Crystal, Space group, Functional, Remark, Bulk elastic modulus [GPa]
Ni-Cu-Ga compound NiCu8Ga6, R-3, PET-OMat-S (machine-learned potential), -, 99
scandium bismuth telluride Sc5Bi4Te, I4/m, DFT-PBEsol, -, 66
zirconium rhodium nitride Zr3RhN, Cmcm, DFT-PBEsol, -, 176
Ti2WCr3, P4/mmm, MACE-MPA-0 (machine-learned potential), -, 193
ordered Sr0.5Ca0.5BiO3, R3, MACE-MPA-0 (machine-learned potential), doubtful: this method may have relaxed the cell to another structure than the given one, 100
Pt-Pd-Ag-Au compound PtPd4AgAu3, Imm2, PET-OMAD-S (machine-learned potential), -, 181
Hf-Zn compound Hf5Zn, Cmmm, DFT-PBEsol, -, 109
CO8Si3, C2, SevenNet-0 (machine-learned potential), -, 57
rubidium cadmium nickel fluoride Rb2CdNiF6, Fm-3m, DFT-HSE06, not the ground state, 69
Hf4GaSi, I422, DFT-PBEsol, -, 137
Rh-Co compound Rh4Co5, I4/mmm, DFT-PBEsol, -, 243
Ga2Se4Te, I4/m, PET-OMAD-S (machine-learned potential), -, 24